- bare (0001) β-Si3N4, C atom (bonded to 2 F and C) of intact adsorbed hexafluorobutadiene, adsorbed at an areal density of 0.67/nm²: r²SCAN ΔSCF on r²SCAN+rVV10 geometries (remark: its lab check passed, but had no case like this; the surface is metastable, as it has a lower form; at best metastable, as a reacted form is lower; less sure, as electrons probably drifted into a level that the hole pulls down) core-level C 1s binding energy (from the vacuum level of the adsorbate-free surface, calibrated to one measured line) 296.48 eV
- α-cristobalite SiO2(101) with 4.9 single silanols per nm², C atom (in C7H17HfN2O2; bonded to 3 H and N; one of 2 alike) of the adsorbed product of the step O-Hf(NEtMe)3* + HCOOH → O-Hf(NEtMe)2(O2CH)* + HNEtMe (earlier: Hf(NEtMe)4 binds at O-H and loses NEtMe as HNEtMe), coverage 0.61 per nm²: r²SCAN ΔSCF on r²SCAN+rVV10 geometries (remark: its lab check passed, but had no case like this; the product may have lower forms) core-level C 1s binding energy (from the vacuum level of the adsorbate-free surface, calibrated to one measured line) 290.80 eV